Computed values

| formula | space group | system | theory | remark | result |
|---|---|---|---|---|---|
| CaAs2P | P-1, no. 2 | - | r2SCAN | - | E_form -0.70 eV per atom |
| Cu-Al compound Cu4Al | P213, no. 198 | - | r2SCAN | - | V/N 12.2 Å³ per atom |
| calcium palladium tin oxide (Ca23PdSn4O32) | Cmmm, no. 65 | - | r2SCANh | - | E_form -2.87 eV per atom |
| dysprosium indium selenide (Dy3InSe2) | P-3m1, no. 164 | - | HSE06 | 4f levels left out | calculated electronic band gap 0.00 eV |
| Ag8Mg3Ga4WF28 | Pm, no. 6 | - | r2SCAN | - | shear modulus 25 GPa; Young's modulus 65 GPa |
| Cu3SI | P21, no. 4 | - | HSE06 | - | calculated minimum direct band gap 1.90 eV |
| Mn-Pd compound MnPd7 | Fm-3m, no. 225 | (100) facet | r2SCAN | - | surface energy 1.76 J/m2 |
| Mg-Au-Cd compound MgAuCd2 | I4/mmm, no. 139 | - | r2SCAN | - | V/N 19.1 Å³ per atom |
| KLi6TaO6 | R-3m | - | r2SCAN+rVV10 | - | V/N 9.9 Å³ per atom |
| Ruddlesden-Popper SrLa2Al2O7 | - | - | r2SCAN | - | mass per unit volume 6.10 g/cm³; formation energy with respect to competing phases 8 meV atom⁻¹; cohesive energy (E_coh) 6.57 eV per atom |
| bismuth indium gallium sulfide (BiIn2GaS6) | P21/m, no. 11 | - | HSE06 | - | calculated electronic band gap 2.72 eV |
| Zr-Cu-Cd compound ZrCuCd | Cmcm, no. 63 | - | r2SCAN | - | shear modulus 41 GPa; Young's modulus 107 GPa |
| Ca3Al3N5 | P-1 | - | r2SCAN | - | CBM effective mass 0.40 mₑ |
| MgGaO(BO3) | Pnma, no. 62 | - | r2SCAN | - | mass per unit volume 4.27 g/cm³; formation energy with respect to competing phases -3 meV atom⁻¹; cohesive energy (E_coh) 5.74 eV per atom |
| sodium nickel oxide (Na2NiO3) | C2/m, no. 12 | - | r2SCAN | - | V/N 10.0 Å³ per atom |
| Fe-Pt compound Fe5Pt | Cmmm, no. 65 | (041) facet | r2SCAN | - | WF 4.13 eV |